Calculated properties

amorphous SiO2 with 4.1 OH per nm², etch step (*O)2SiF2 + FNO(g) → (*O)SiF3 + *ONO (FNO breaking the Si-O back bond; once the site has reacted with 1 HF), at the Si that starts bonded to F at 1.57, F at 1.58, O at 1.60 and O at 1.61 Å, whose 1.61 Å bond breaks, 1.45 nm² cell / transition-state theory on r2SCAN+rVV10 (remark: this method missed its lab check on barriers; a lower path may exist; one patch of a glass that a learned potential made; one site of one small amorphous model; the surface is metastable, as it has a lower form) / log10 of the rate of crossing the barrier in s⁻¹ (from the gas at 1 Torr, per free site, 25 °C): 1.9 / log10 of the rate of crossing the barrier in s⁻¹ (from the gas at 1 Torr, per free site, 250 °C): 1.7 / log10 of the rate of crossing the barrier in s⁻¹ (from the gas at 1 Torr, per free site, 600 °C): 1.7 / log10 of the rate constant of crossing the barrier in s⁻¹ (from the adsorbed state, 25 °C): 4.3 / log10 of the rate constant of crossing the barrier in s⁻¹ (from the adsorbed state, 250 °C): 7.3 / log10 of the rate constant of crossing the barrier in s⁻¹ (from the adsorbed state, 600 °C): 9.0
Si(110) surface with each topmost Si atom bonded to one H atom, etch step (*Si)(*SiH)SiF2 + HCl(g) → (*SiH)SiClF2 + *SiH (HCl breaking the Si-Si back bond; once the site has reacted with 1 HF), computational cell spanning 1.25 nm² in the surface plane / transition-state theory on HSE06-D3(BJ)//r2SCAN+rVV10 (remark: r2SCAN+rVV10 missed its lab check on barriers) / log10 of the rate of crossing the barrier in s⁻¹ (from the gas at 1 Torr, per free site, 25 °C): -24.4 / log10 of the rate of crossing the barrier in s⁻¹ (from the gas at 1 Torr, per free site, 250 °C): -12.7 / log10 of the rate of crossing the barrier in s⁻¹ (from the gas at 1 Torr, per free site, 600 °C): -6.3 / log10 of the rate constant of crossing the barrier in s⁻¹ (from the adsorbed state, 25 °C): -18.8 / log10 of the rate constant of crossing the barrier in s⁻¹ (from the adsorbed state, 250 °C): -5.7